## CaMgCo2Si2 (P-3m1), 3 GPa
SCAN+rVV10 results
remark: doubtful: the average over energy may be far from the value at the Fermi level itself, and can even change the other way
density of electronic states g(E) within roughly 0.2 eV on either side of the Fermi level: 0.322 states/eV per atom
electron spin polarization in an energy window around EF: 24.80 %